1. La2FeRhO6(11-2) slab (space group P21/c, monoclinic): r2SCAN meta-GGA surface energy 1.3 J/m2
2. defect-spinel aluminum sulfide: HSE06 hybrid DFT formation energy -1.2 eV/atom; vs experimental value: Al2S3 (P61): formation enthalpy = -172.9 kcal/mol (298 K, combustion microbomb calorimetry)
3. Zr6Ti2Re(110) slab (space group C2/m, monoclinic): r2SCAN meta-GGA work function 3.4 eV
4. Li6NiV2O6F3 (space group P-31m, trigonal): harmonic phonons (r2SCAN+U, with PBEsol+U's Born charges) lowest optical phonon at Γ (negative if imaginary) by r2SCAN+U 37 cm⁻¹, highest phonon at Γ without the LO shift by r2SCAN+U 660 cm⁻¹, lowest phonon among the waves that double the cell (negative if imaginary) by r2SCAN+U -44 cm⁻¹, most imaginary phonon (negative, or 0 if there is none) by r2SCAN+U -44 cm⁻¹, top of the phonon spectrum by r2SCAN+U 702 cm⁻¹
5. SrPtPH (space group P213, cubic): r2SCAN+rVV10 density 7.71 g/cm³, energy above competing phases 105 meV/atom, cohesive energy 4.35 eV/atom, states at Fermi level 0.34 per eV per atom
6. LiBaN (space group P42/mmc, tetragonal): r2SCAN+rVV10 computed band gap 0.0 eV
7. K2Sb4S7 (space group C2/c): r2SCAN+rVV10 density 3.75 g/cm³, energy above competing phases -5 meV/atom, cohesive energy 3.33 eV/atom
8. BaCu2O4 (space group Cmmm, orthorhombic): r2SCAN+U density 4.90 g/cm³, energy above competing phases 18 meV/atom
9. Lu3Al2B3O12 (space group Ia-3d): r2SCAN meta-GGA density 7.42 g/cm³, energy above competing phases 101 meV/atom, cohesive energy 6.87 eV/atom
10. Ca3Sc2S5 (space group R-3m, rhombohedral): r2SCAN meta-GGA least plasma energy over polarisations 0.19 eV, ratio of the second-greatest to the greatest of the three principal plasma energies 1, share of sunlight that a flat surface absorbs 61 %, transmittance of daylight through a film 200 nm thick 24 %, plasmonic quality −ε1/ε2 at 555 nm 0.00, reflectance at 555 nm 15 %
11. LiSrO (space group P4/nmm, tetragonal): r2SCAN meta-GGA width of the clear window above the lowest plasmon 0.55 eV, width of the hyperbolic range of photon energy 1.24 eV, chroma C* 14, lightness L* 38, redness a* 9, yellowness b* -10
12. chalcopyrite ZnSiAs2 (space group I-42d), (101) surface: r2SCAN meta-GGA surface energy 0.8 J/m2
13. YTc2 (space group Fd-3m): r2SCAN meta-GGA density 8.58 g/cm³, energy above competing phases 31 meV/atom, cohesive energy 5.69 eV/atom, states at Fermi level 1.13 per eV per atom
14. Mg2PdO4 (space group Cmmm, orthorhombic): r2SCAN+rVV10 computed band gap 1.9 eV
15. RbAu (space group Fm-3m), carriers: holes: a thermal average over PBEsol's bands (fitted to HSE06's, with spin-orbit coupling) holes' conductivity mass on HSE06's bands 0.748 mₑ
16. ScTi4C4O (space group I4/m), (001) surface: r2SCAN meta-GGA surface energy 1.7 J/m2
17. Mg2InN(0001) slab (space group P63/mmc, hexagonal): r2SCAN meta-GGA surface energy 0.7 J/m2
18. Ta9Nb4O10 (space group P4/mmm, tetragonal): r2SCAN meta-GGA formation energy -1.9 eV/atom
19. BaV4O11(110) slab (space group Cmc21, orthorhombic), same orientation, cut at a different position: r2SCAN+U surface energy 0.2 J/m2
20. Si2As2O7 (space group Fdd2, orthorhombic): r2SCAN meta-GGA volume 16 Å³/atom
21. cesium metavanadate (CsVO3) (space group Pbcm, orthorhombic): r2SCAN+U formation energy -2.4 eV/atom
22. gallium monoxide (GaO) (space group Pbca, orthorhombic): r2SCAN meta-GGA bulk modulus 82 GPa
23. MoB2S4 (space group P-3m1): r2SCAN+rVV10 shear modulus 41 GPa, Young's modulus 100 GPa
24. LuHfTaO3 (space group P-6, hexagonal): HSE06 hybrid DFT computed band gap 0.4 eV
25. indium sulfide (In2S3) (space group R3m, rhombohedral): r2SCAN meta-GGA net magnetic moment 0.0 μB/atom
26. Co3Be4B2(20-21) slab (space group P-62m, hexagonal), non-spin-polarized: r2SCAN meta-GGA work function 4.9 eV
27. TaW2B (space group I41/amd): r2SCAN, harmonic top of the phonon spectrum by r2SCAN 685 cm⁻¹, lowest phonon among the waves that double the cell (negative if imaginary) by r2SCAN 25 cm⁻¹, ratio of the lowest phonon gap's upper edge to its lower by r2SCAN (1 if there is no gap) 2.18
28. ZnBe3Te4(310) slab (space group P-43m, cubic): r2SCAN meta-GGA (remark: perhaps lowered by a distortion) surface energy 0.6 J/m2
29. Mg2InB2 (space group R-3m, rhombohedral), spin-orbit: if heavy: phonons alone in r2SCAN, at 300 K phonon-limited resistivity at 300 K in r2SCAN, with any correction for spin-orbit coupling 8.92 μΩ cm, mean free path of electrons at 300 K in r2SCAN, with any correction for spin-orbit coupling 14.1 nm
30. diniobium nitride (Nb2N) (space group Pnnm, orthorhombic): r2SCAN meta-GGA formation energy -1.0 eV/atom; vs experimental value: Nb2N (β, hexagonal, L'3 type, P63/mmc): formation enthalpy = -61.1 kcal/mol (298 K)
31. NbSe2I2 (space group C2/m): r2SCAN+D4 bulk modulus 20 GPa
32. γ-lithium aluminate: r2SCAN meta-GGA computed band gap 5.5 eV